Computed values

When KNaMoO₂F₄ (100) (space group P4/nmm, No. 129) (12.0 Å thick film) is calculated with BLYP (remark: doubtful: the cells may differ in a second way, such as a distortion that only some of them made, so their differences needn't come from the stated change), the valence band maximum below the vacuum level is 6.57 eV.
We ran GGA-PBEsol on PuPt (space group Cmcm) and found that its cell parameter a is 3.835 Å, its b is 10.62 Å and its cell length c is 4.252 Å.
We ran HSE on V2TaNbO8 (space group Immm) and found that its DOS within ~0.4 eV of EF is 0.001 states/eV per atom and its maximum local spin moment is 1.640 μB.
When La₂AsSe (space group P4/mmm, No. 123) is calculated with GGA-PBEsol, the Debye temperature (elastic) is 278.2 K.
We ran GGA-PBEsol on a neutral F vacancy in SrCrF4 (space group I4/mcm) (24-atom cell, from the pure elements) and found that its formation enthalpy is 5.68 eV.
We ran HSE on Sc₄ZrAg (110) (space group P4/mmm, No. 123) (9.0 Å thick film) and found that its work function Φ is 2.93 eV.
When Rb₄GaI₅ (100) (space group I4, No. 79) (5.6 Å thick film) is calculated with HSE (remark: doubtful: it includes the strain energy of another functional's geometry), the surface energy per unit area is 0.10 J/m².
We ran HSEsol+SOC on the (100) surface of La2Rh2Au (space group P4/mbm) (7.4 Å film) and found that its computed band gap is 0.00 eV.
When Sc₃Cu₂ (110) (space group P4/mmm, No. 123) (9.1 Å thick film) is calculated with r²SCAN, the DOS within ~0.2 eV of EF is 1.092 states/eV per atom.
When YRhPO (100) (space group P4/nmm, No. 129) (7.8 Å thick film) is calculated with r2SCAN+rVV10 (remark: doubtful: it includes the strain energy of another functional's geometry), the surface energy per unit area is 1.49 J/m².
We ran HSE on a neutral La vacancy (13-fold site) in La9Co2Sn3 (space group P-3m1) (28-atom cell) and found that its DOS within ~0.4 eV of EF is 0.616 states/eV per atom.
We ran revTPSS on Mo substituting for Cr in WCr4Ga (space group F-43m) (1 in 16) (remark: doubtful: it includes the strain energy of another functional's geometry) and found that its substitution energy E_sub is 0.71 eV.
When the (110) surface of MgSc2Ni (space group P4/mmm) (4.5 Å film) is calculated with HSE, the computed band gap is 0.00 eV.
When WAl (110) (space group Fd3̄m, No. 227) (8.8 Å thick film) is calculated with LDA, the work function Φ is 4.70 eV.
We ran PET-OMat-S (machine-learned potential) on the (11-20) surface of YZrCu2Ga2 (space group P-6m2) (6.4 Å film) and found that its surface energy per unit area is 1.50 J/m².
We ran LDA on Nb₂IrPdSi₂ (010) (space group Pmc2₁, No. 26) (14.6 Å thick film) and found that its work function Φ is 4.47 eV.
When Cu₂P (111) (space group Fm3̄m, No. 225) (12.5 Å thick film) is calculated with MACE-MPA-0 (machine-learned potential), the surface energy per unit area is 0.58 J/m².
When a 2D form of BiIn₂SbTe₆ (space group Pm, No. 6) (2-layer) is calculated with rVV10 (remark: doubtful), the EA is 4.89 eV.
When neutral antisite aluminum on the phosphorus sublattice (site 3 of 8) in ordered Ga₀.₁₂₅Al₀.₈₇₅P (space group P3m1, No. 156) (48-atom simulation cell) is calculated with r²SCAN, the mean outward relaxation of the nearest neighbours around the defect is 0.188 Å and the largest displacement of a host atom is 0.204 Å.
We ran GAM on copper germanium telluride (space group Imm2, No. 44) and found that its DOS within ~0.2 eV of EF is 0.163 states/eV per atom.
When a (001) slab of TiPd₂ (approx. thickness 9 Å, Au instead of the outermost Pd) is calculated with r²SCAN, the DOS within ~0.2 eV of EF is 0.881 states/eV per atom.
We ran r²SCAN on the (10-10) surface of Ca2Cu3Zn (space group P63/mmc) (13.8 Å film) and found that its surface energy per unit area is 0.71 J/m².
We ran r²SCAN on indium on the gallium site in chalcopyrite silver gallium selenide (space group I4̄2d, No. 122) (1/8 substitution) and found that its substitution energy E_sub is 0.08 eV.
When ordered ZnS₀.₄Se₀.₂Te₀.₄ (112̄0) (space group R3m, No. 160) (8.1 Å thick film) is calculated with PET-OMAD-S+D3(BJ) (machine-learned potential), the surface energy per unit area is 0.52 J/m².